DFT results

| Compound | Space group | Functional | Remark | Result |
|---|---|---|---|---|
| Cs2Se2O5 | P1 | SevenNet-l3i5 (machine-learned potential) | - | G_VRH 3.48 GPa; Hill-averaged Young's modulus 9.27 GPa; Poisson's ratio νH in the Hill approximation 0.332; longitudinal sound velocity vl (polycrystalline) 2.031 km/s; transverse acoustic velocity vT in polycrystalline form 1.018 km/s; Debye characteristic temperature from elastic data 112.3 K |
| Ca2OPo | P4/nmm | GGA-PBEsol | - | G_VRH 24.56 GPa; Hill-averaged Young's modulus 63.71 GPa; c11 88.33 GPa; c12 70.17 GPa; c13 17.36 GPa |
| Co3IrGe4 | Pm | PET-OMat-S (machine-learned potential) | doubtful: it relaxed to a cell whose proportions differ from the given one's by over 8% | G_VRH 53.84 GPa; Hill-averaged Young's modulus 144.7 GPa; largest normal-mode wavenumber at the simulation cell's Brillouin-zone center 284.4 1/cm; excess enthalpy over a mechanical mixture of Pnma CoGe and Pnma IrGe 5.250 meV per atom; Poisson's ratio νH in the Hill approximation 0.344; longitudinal sound velocity vl (polycrystalline) 4.817 km/s |
| FrLuS2 | P63/mmc | PET-MAD-S 1.6 (machine-learned potential) | - | G_VRH 25.12 GPa; Hill-averaged Young's modulus 63.42 GPa; c11 84.16 GPa; c12 26.24 GPa; c13 20.22 GPa; c33 98.73 GPa |
| Na2HOCl | P21/m | MACE-MPA-0 (machine-learned potential) | - | G_VRH 7.78 GPa; Hill-averaged Young's modulus 21.04 GPa; Poisson's ratio νH in the Hill approximation 0.353; longitudinal sound velocity vl (polycrystalline) 4.080 km/s; transverse acoustic velocity vT in polycrystalline form 1.944 km/s; Debye characteristic temperature from elastic data 258.9 K |
| ZnCaPH | R-3m | SevenNet-l3i5 (machine-learned potential) | - | G_VRH 36.79 GPa; Hill-averaged Young's modulus 91.67 GPa; c11 122.9 GPa; c12 40.52 GPa; c13 32.07 GPa; c33 92.84 GPa |
| ZnHg2Mg2S5 | R3m | PET-OMat-S (machine-learned potential) | - | G_VRH 19.75 GPa; Hill-averaged Young's modulus 52.88 GPa; c11 85.57 GPa; c12 41.55 GPa; c13 35.51 GPa; c33 95.23 GPa |
| Ti2NbC2 | R-3m | PET-OMAD-S (machine-learned potential) | doubtful: the cell is unstable against strain in DFT | G_VRH 90.23 GPa; Hill-averaged Young's modulus 230.4 GPa; c11 377.0 GPa; c12 87.42 GPa; c13 82.79 GPa; c33 298.9 GPa |
| Fe7MnN2 | I4/mmm | MACE-MPA-0 (machine-learned potential) | - | G_VRH 96.06 GPa; Hill-averaged Young's modulus 249.6 GPa; largest normal-mode wavenumber at the simulation cell's Brillouin-zone center 627.3 1/cm; Poisson's ratio νH in the Hill approximation 0.299; longitudinal sound velocity vl (polycrystalline) 6.749 km/s; transverse acoustic velocity vT in polycrystalline form 3.613 km/s |
| GaNaGeO4 | I-4 | SevenNet-l3i5 (machine-learned potential) | - | G_VRH 23.85 GPa; Hill-averaged Young's modulus 61.68 GPa; c11 87.63 GPa; c12 32.32 GPa; c13 40.51 GPa; c33 54.51 GPa |
| Ge5S3Te2 | C2/m | SevenNet-l3i5 (machine-learned potential) | - | G_VRH 27.58 GPa; Hill-averaged Young's modulus 68.85 GPa; Poisson's ratio νH in the Hill approximation 0.248; longitudinal sound velocity vl (polycrystalline) 3.986 km/s; transverse acoustic velocity vT in polycrystalline form 2.307 km/s; Debye characteristic temperature from elastic data 268.5 K |
| GaAg2Ca | R-3m | PET-OMAD-S (machine-learned potential) | - | G_VRH 22.83 GPa; Hill-averaged Young's modulus 58.84 GPa; c11 121.7 GPa; c12 52.86 GPa; c13 26.38 GPa; c33 40.45 GPa |
| Mg2SrP2O8 | P-3 | PET-MAD-S 1.6 (machine-learned potential) | - | G_VRH 28.77 GPa; Hill-averaged Young's modulus 77.18 GPa; c11 124.4 GPa; c12 61.40 GPa; c13 58.84 GPa; c33 121.7 GPa |
| Cu2In4SbPSe4 | C222 | PET-OMat-S (machine-learned potential) | - | G_VRH 21.03 GPa; Hill-averaged Young's modulus 55.27 GPa; Poisson's ratio νH in the Hill approximation 0.314; longitudinal sound velocity vl (polycrystalline) 3.804 km/s; transverse acoustic velocity vT in polycrystalline form 1.980 km/s; Debye characteristic temperature from elastic data 219.3 K |
| Ca4Bi6O13 | Amm2 | MACE-MPA-0+D3(BJ) (machine-learned potential) | - | G_VRH 29.95 GPa; Hill-averaged Young's modulus 77.57 GPa; Poisson's ratio νH in the Hill approximation 0.295; longitudinal sound velocity vl (polycrystalline) 3.763 km/s; transverse acoustic velocity vT in polycrystalline form 2.030 km/s; Debye characteristic temperature from elastic data 267.1 K |
| Pt2Sn3S8Se2 | P3m1 | PET-OMat-S+D3(BJ) (machine-learned potential) | - | G_VRH 26.75 GPa; Hill-averaged Young's modulus 66.57 GPa; c11 147.4 GPa; c12 44.27 GPa; c13 24.48 GPa; c33 30.34 GPa |